MgCdHfO4 (space group P4122, no. 91) / HSE06 hybrid DFT / theoretical band gap: 4.48 eV
Ag2ZnAlF7 (space group Imma) / HSE06 hybrid DFT / theoretical band gap: 3.87 eV
B37N35 (space group P3m1, no. 156) / HSE06 hybrid DFT / theoretical band gap: 2.36 eV
SrTaSbO6 (space group P312, no. 149) / HSE06 hybrid DFT / theoretical band gap: 4.79 eV
Ba14AcBi7In6O42 (space group R-3, no. 148) / r²SCANh / theoretical band gap: 1.76 eV
ordered Hf0.25Ti0.75O2 (space group C222, no. 21) / HSE06 hybrid DFT / theoretical band gap: 3.81 eV
IrSiS (space group P21/c, no. 14) / HSE06 hybrid DFT / theoretical band gap: 0.52 eV
K2ZnZrSeS3 (space group Cm, no. 8) / HSE06 hybrid DFT / theoretical band gap: 1.79 eV
AgNb2Se4 (space group Pnnm, no. 58) / r2SCAN meta-GGA / theoretical band gap: 0.00 eV
MoB6O12 (space group R-3, no. 148) / HSE06 hybrid DFT / theoretical band gap: 3.93 eV
Sr3TeO6 (space group R-3, no. 148) / r2SCAN meta-GGA / theoretical band gap: 3.47 eV
Na7AgSi4O12 (space group P1, no. 1) / r2SCAN meta-GGA / theoretical band gap: 3.15 eV
ordered Rb0.5K0.5Si (space group P-42c, no. 112) / DD-r²SCANH with spin-orbit coupling / theoretical band gap: 2.37 eV
Ba6Sb(BO3)3 (space group I4/mcm) / HSE06 hybrid DFT / theoretical band gap: 0.00 eV
FePd6Pt4Cd (space group P4/mmm, no. 123) / r2SCAN meta-GGA / theoretical band gap: 0.00 eV
Sn3Br4F8 (space group P21/c) / HSE06 hybrid DFT / theoretical band gap: 2.79 eV